AuBi₃ (space group P4/mmm), at 2 GPa
functional: DFT-PBEsol
lattice constant a: 3.115 Å
lattice constant c: 12.02 Å
density: 11.73 g/cm³
mean distance to the nearest neighbour: 2.838 Å
shortest distance from Bi to its first shell of neighbours: 2.745 Å
longest distance from Bi to its first shell of neighbours: 3.263 Å